the reaction Ru(cyclo[C(CHCH3)CHCHCHCH])* → Ru* + cyclo[C(CHCH3)CHCHCHCH]* on Ru/Si-terminated CsCl-type RuSi(110) precovered with 12.3 Si per nm², 0.97 nm² cell by optB88-vdW//rev-vdW-DF2 (remark: the same calculation in rev-vdW-DF2 missed its lab check on clean surfaces' barriers; the surface itself rearranges) -> activation barrier from the adsorbed reactant 1.50 eV, reverse activation barrier from the separately adsorbed products 1.48 eV, energy of the transition state less that on the clean surface, both relative to the gas -1.20 eV
a single W adatom on monolayer h-BN under 3% of biaxial tension by HSE06+D3(BJ)//r2SCAN+rVV10 (remark: the same calculation in r2SCAN+rVV10 missed its lab check on metal adatoms; D3's coefficients switch near this geometry; functionals disagree on its spin) -> adsorption energy from the free atom (negative if bound) -0.430 eV
zinc-blende gallium arsenide, As on the Ga site neighboring H at an interstitial site, charge 0, spin 1/2, about C3v symmetry, nucleus: H with 1 As at 1.56 Å, part of the defect, 2.83 Å from the atom with the most spin by DFT-HSE06 (remark: this charge is never the stable one) -> isotropic ¹H hyperfine coupling a -8.49 MHz, axial ¹H hyperfine coupling b (A∥ = a + 2b) 0.67 MHz, net spin on the atom (in its Voronoi cell) 0.003 electrons, net s spin on the atom (in its PAW sphere) -0.002 electrons
amorphous phase of Zn2SiO4, reaction Si-O + HCl → Si-Cl + H-O of one molecule with one Si-O bond, attack at Si with 4 O nearest neighbors, breaking a typical 1.63 Å bond to O, which has 1 Si and 2 Zn neighbors and bond angles of 122° and 129° with that bond by r2SCAN+rVV10 (remark: a learned potential made the glass; the molecule falls apart with no barrier) -> computed gap of the cell at Γ (in the product) 2.73 eV
V_O near the Al2O3/InAs(001) interface (In-terminated InAs), 1.1 Å into the amorphous Al2O3 from interface 2, the lower cation-terminated (001) face of InAs against Al2O3, at a site bonded to 2 Al + 1 In by TASK (remark: one site in one model; not converged with the cell's size; a lower structure may be missing; the same calculation in HSE06 missed its lab check) -> effective correlation energy U (charge +1) -0.63 eV
α-alumina, La substituting for Al neighboring Zn substituting for Al, charge 0, spin 1/2, about C1 symmetry, nucleus: Al with 6 O at 1.80 to 1.98 Å, 1.97 Å from the atom with the most spin by DD-PBE0 on HSE06 geometries -> net spin on the atom (in its Voronoi cell) -0.008 electrons
niobium disilicide (P6222, hexagonal), Rh substituting for Nb by RPBE on r2SCAN geometries (remark: not checked against measurements) -> solution energy (against bulk Rh and bulk Nb) 0.92 eV
Ta vacancy in a stack of amorphous SiO2 between TaN(001) electrodes with 4.0 more O per nm², electrode plane in contact with the oxide, interface 1, first shell of 5 N + 1 O, defect coverage 8.0×10¹³ cm⁻² by DFT-HSE06 (remark: one site in one model; includes another atom's leaving its site; a hybrid's energy for a metal is a doubtful reference; not checked against measurements) -> formation energy at the electrode's Fermi level (against bcc Ta) -0.06 eV
Cl substituting for Cu at the metastable form of the coincidence interface of Al-terminated θ-CuAl2(001) with N-terminated WC-type TaN(0001), Γ = 1/1.08 atoms/nm², 3:15 interface supercell, twisted by 15°, TaN lattice strained 0.1% and -3.7% by RPBE (remark: not checked against measurements; an idealized interface, with no sites tried inside the TaN; the clean interface may be only metastable; a lower structure may exist; the solute relaxes over 1 Å off that site) -> segregation energy from its most stable form, off the lattice sites beside an empty Cu site, in bulk CuAl2 (negative if bound) (most stable site) -2.36 eV
hydroxylated monoclinic HfO2(-111), with 2.3 terminal OH, 2.3 bridging OH and 2.3 H2O per nm², reaction O-H* + HfCl4 → O-HfCl3* + HCl (first ligand exchange), 1.31 nm² cell by HSE06-D3(BJ)//r2SCAN+rVV10 (remark: other bonds change too) -> computed gap of the thin slab with its surface states (after the step, with any gaseous product gone) 5.70 eV, highest occupied level of the slab (after the step, with any gaseous product gone, relative to vacuum) -8.14 eV, lowest unoccupied level of the slab (after the step, with any gaseous product gone, relative to vacuum) -2.44 eV
C2H5 adsorbed on the Ir(111) surface with 1.9 preadsorbed EtCp ligands per nm², slab area 1.61 × 10⁻¹⁴ cm² per cell by optB88-vdW//rev-vdW-DF2 (remark: the same calculation in rev-vdW-DF2 missed its lab check on clean surfaces) -> formation energy (against CH4(g) and H2(g)) 0.71 eV
the aqueous equilibrium [Ru(C3H4N2)2(H2O)4]³⁺ + C3H4N2 ⇌ [Ru(C3H4N2)3(H2O)3]³⁺ + H2O, ligand, in any protonation state: imidazole by PBE0-D3(BJ)/SMD//B3LYP-D4 with no outer waters (remark: the same calculation in ωB97M-V/SMD missed its lab check; the method's mean absolute error on like measurements is 10.0 log units) -> log10 of the binding constant at 25 °C 10.9